| formula | symmetry | case | functional | remark | result |
|---|---|---|---|---|---|
| β-SiC | - | gallium dopant on a carbon site, charge -1, no free-carrier scattering, 1e20 defects/cm³ | r2SCAN + T-matrix and Boltzmann transport | this method missed its lab check on dopants that give free carriers | mean phonon-defect scattering rate at 2 THz (mass perturbation only) 0.32 ns⁻¹; mean phonon-defect scattering rate at 3 THz (mass perturbation only) 2.1 ns⁻¹; mean phonon-defect scattering rate at 4 THz (mass perturbation only) 9.7 ns⁻¹; mean phonon-defect scattering rate at 6 THz (mass perturbation only) 160 ns⁻¹; mean phonon-defect scattering rate at 8 THz (mass perturbation only) 120 ns⁻¹; mean phonon-defect scattering rate at 12 THz (mass perturbation only) 57 ns⁻¹ |
| zinc-blende InP | No. 216 | antimony dopant on a phosphorus site, neutral, 1e20 defects/cm³ | PBEsol (partly with r2SCAN force constants) + T-matrix and Boltzmann transport | the same calculation in r2SCAN missed its lab check | mean phonon-defect scattering rate at 0.5 THz (mass perturbation only) 0.040 ns⁻¹; mean phonon-defect scattering rate at 1 THz (mass perturbation only) 1.2 ns⁻¹; mean phonon-defect scattering rate at 1.5 THz (mass perturbation only) 20 ns⁻¹; mean phonon-defect scattering rate at 2 THz (mass perturbation only) 11 ns⁻¹; mean phonon-defect scattering rate at 3 THz (mass perturbation only) 2.0 ns⁻¹ |